{"compound": "InGaZnO4 in the amorphous phase", "system": "O atom (bonded to 1 In, 1 Ga and 1 Zn at 1.90 to 2.11 Å), defect-free quenched configuration #4", "method": "HSE06 on r2SCAN geometries", "remark": "such values missed their lab check; a learned potential made the glass", "quadrupole coupling C_Q of ¹⁷O [MHz]": 5.18}